DFT results

r2SCAN+rVV10 gives La$_6$As$_2$SeS$_3$ in C2/m a calculated band gap of 0.00 eV. HSE06 gives Ca$_2$Bi$_2$O$_5$ in P-1 a calculated band gap of 3.75 eV. r2SCAN+U predicts that Ac$_2$AlVO$_6$ in C2/m has a calculated band gap of 1.25 eV. HSE06 predicts that barium hexafluoroiridate(IV) (BaIrF$_6$) in R-3m has a calculated band gap of 2.15 eV.